We ran HSE06 hybrid DFT on iridium at the silicon position (IrSi) in β-Si3N4 and found that its nearest-neighbour Ir–N distance, charge state +1 is 1.81 Å, its Ir off-site displacement, q = +1 is 0.29 Å, its nearest-neighbour Ir–N distance, charge state 0 is 1.86 Å, its Ir off-site displacement, q = 0 is 0.37 Å, its nearest-neighbour Ir–N distance, charge state -1 is 1.94 Å and its Ir off-site displacement, q = -1 is 0.34 Å.